Relaxed structures from a DFT study of the gas-phase oxidative addition Rh(hfac)(CO)2 + Si2H6 → Rh(SiH3)2(hfac)(CO)2; hfac: hexafluoroacetylacetonate

They can include metastable forms and fragments. Learned potentials proposed many of the starting structures.

A free molecule (7 C, 6 F, 7 H, 4 O, 1 Rh and 2 Si atoms, singlet), relaxed in ωB97X-D3(BJ):
27
pbc="F F F"
Rh -0.923 0.653 -0.158
C -0.064 2.309 0.348
O 0.415 3.292 0.635
C -2.074 -0.795 -0.715
O -2.771 -1.625 -1.038
O -0.035 -0.493 1.481
C 1.027 -1.154 1.412
C 1.898 -1.341 0.326
H 2.776 -1.963 0.477
C 1.7 -0.773 -0.942
O 0.779 -0.03 -1.352
C 2.745 -1.078 -2.047
F 3.269 0.067 -2.511
F 2.151 -1.712 -3.071
F 3.757 -1.85 -1.619
C 1.381 -1.841 2.756
F 1.548 -0.913 3.711
F 0.38 -2.653 3.132
F 2.504 -2.575 2.695
Si -1.893 1.904 -1.877
H -2.454 3.195 -1.393
H -0.826 2.196 -2.87
H -2.994 1.171 -2.555
Si -2.765 1.391 1.077
H -2.581 2.772 1.592
H -2.928 0.465 2.227
H -4.022 1.379 0.28
